First-principles data

Q: What does r2SCAN+rVV10 give for an MFM capacitor at V = 0 (film: Pca21 Hf0.5Zr0.5O2 (001), both electrodes: W (110)) (8 cation planes thick, ordered alloy, bcc W strained to fit the film, abrupt single-domain model, polarization counted from cubic fluorite, with Sr in place of all the outermost cations and 1 O removed for each outermost cation at its top interface, polarized toward the top interface, at the interface that the polarization points away from) (remark: not checked against measurements; the film became distorted at an interface)?
A: The areal number density of film O to electrode W contacts is 18.9 per nm², the shortest contact distance between film O and electrode W atoms is 2.06 Å, the average O(film)–W(electrode) contact distance is 2.17 Å, the areal number density of film Hf to electrode W contacts is 15.1 per nm², the shortest contact distance between film Hf and electrode W atoms is 2.96 Å and the average Hf(film)–W(electrode) contact distance is 3.54 Å.